Computed values

cubic perovskite BZO (biaxially strained by -1% in the (111) plane) was studied in PBEsol, where its energy relative to the unstrained structure equals 2.843 meV atom⁻¹ and its average of the two in-plane principal stresses (tension taken as positive) equals -3.141 GPa.